Calculated properties

Formula	System	Theory	Remark	max. cell-angle deviation from 90° [deg]
Sr-site-substituted SrTiO3 in the perovskite structure (4 Ca per 8 f.u.)	one SQS, (111)-oriented film, in-plane lattice fixed to that of SrRuO3, space group P1, pseudocubic a ≤ b ≤ c	DFT-LDA	not checked against measurements; the perovskite cell's tilts and polarity may come from its cation order	1.0